[HSE06] diamond (C), substitutional O impurity (OC), charge -1, spin 1/2, about Cs symmetry, nucleus: O with 2 C at 1.39 Å, part of the defect, 2.03 Å from the atom with the most spin: a_iso(¹⁷O) = -35.0 MHz, axial component of the ¹⁷O hyperfine tensor, (A∥ − A_iso)/2 = -14.5 MHz, ¹⁷O quadrupolar coupling constant C_Q = -12.6 MHz, η = 0.64, spin density integrated over the atom's Voronoi cell = 0.097 electrons, s contribution to the site's PAW-sphere spin magnetisation = 0.005 electrons
[rev-vdW-DF2] Mo(HBr)(NH2)Br3 adsorbed on Mo/N-terminated β-Mo2N(001) (remark: some starts fell apart, so it may be short-lived): sum of net atomic Bader charges over the adsorbate = -1.01 e, ΔΦ (after minus before adsorption) at one adsorbate per 1.08 nm² = -0.50 eV, highest-frequency harmonic mode of the adsorbate = 3380 1/cm
[ωB97M-V/SMD//B3LYP-D4] second intermediate in the aqueous cleavage of the Si-N bond of Si(NH2)3-N(SiH3)2 (a cluster model of silicon nitride) by HF with acetic acid, 3 further explicit waters, etchant at 1 mol/L, its parts already together, associative path; at this point: adduct: WBI(Si–N_leaving) = 0.73, partial charge on the central Si from IAO population analysis = 1.77 e, intrinsic atomic orbital (IAO) charge of the departing nitrogen = -1.33 e, WBI of the newly formed Si–F bond = 0.48
[r2SCAN+rVV10] AlN(0001) with 0.75 ML OH and 0.25 ML H2O together capping every top Al atom, surface O atom (bonded to H and Al; accepting an H bond from O; level with the surface's top heavy atom; one of 9 alike) (remark: the slab has an unscreened polarization field; the surface is metastable, as it has a lower form): d_O-H = 0.97 angstrom, d_O-Al = 1.77 angstrom, H···A contact length of the accepted hydrogen bond (D = O) = 1.68 angstrom
[rev-vdW-DF2] Rh(CH3CH(CH2)CH3)F3 adsorbed on the Al/Rh-terminated RhAl(110) surface: sum of net atomic Bader charges over the adsorbate = -1.93 e, ΔΦ (after minus before adsorption) at one adsorbate per 1.01 nm² = -0.17 eV, highest-frequency harmonic mode of the adsorbate = 3052 1/cm
[r2SCAN ΔSCF on r2SCAN+rVV10 geometries] hydrogen-passivated Si(100)-2×1 surface with a single H on every dimer atom, N atom (in C4H12NSi; bonded to 2 C and Si) of the adsorbed product of the step Si-H* + SiH2(NEt2)2 → Si-SiH2(NEt2)* + HNEt2, adsorption density 0.85 nm⁻² (remark: not checked against measurements; the product may have lower forms): core-level N 1s binding-energy shift (relative to N bonded to 2 C and Si in gaseous SiH2(NEt2)2) = -0.72 eV, initial-state part of the N 1s shift (relative to N bonded to 2 C and Si in gaseous SiH2(NEt2)2) = 0.67 eV, final-state (screening) part of the N 1s shift (relative to N bonded to 2 C and Si in gaseous SiH2(NEt2)2) = -1.39 eV
[harmonic transition-state theory on optB88-vdW//rev-vdW-DF2] reaction Rh(acac)* + O* → Rh(CH3C(O)CHC(CH2)O)* + OH* on Rh(211), acac: acetylacetonate (remark: the same calculation in rev-vdW-DF2 missed its lab check on barriers): log₁₀(k_1/s⁻¹), forward step, per site with θ = 1 for each adsorbed reactant, T = 200 °C = 1.1, log₁₀(k_1/s⁻¹), forward step, per site with θ = 1 for each adsorbed reactant, T = 300 °C = 3.0, log₁₀(k_1/s⁻¹), forward step, per site with θ = 1 for each adsorbed reactant, T = 400 °C = 4.4, log10 of the backward rate constant in site⁻¹ s⁻¹ at 300 °C and unit coverages = -2.0
[r2SCAN] Si2N2O (#36), H in an interstitial position (H_i), q = +1: avg. Bader charge (2 N sites, 2.8 Å from defect center) = -2.30 e, atoms-in-molecules (AIM) charge of one nitrogen atom 2.9 Å from the defect's center = -2.31 e, atoms-in-molecules (AIM) charge of one silicon atom 3.0 Å from the defect's center = 3.13 e, atoms-in-molecules (AIM) charge of one nitrogen atom 3.0 Å from the defect's center = -2.30 e, avg. Bader charge (2 Si sites, 3.2 Å from defect center) = 3.13 e, atoms-in-molecules (AIM) charge of one oxygen atom 3.3 Å from the defect's center = -1.64 e